DFT results

Crystal & Space group & Case & Functional & Volume [Å³ per atom] \\
\hline
HgZnTe2 & P63mc & - & PBE & 33.1 \\
VW2 & Fmmm & -0.8% biaxial strain in the (001) plane & RPBE & 15.4 \\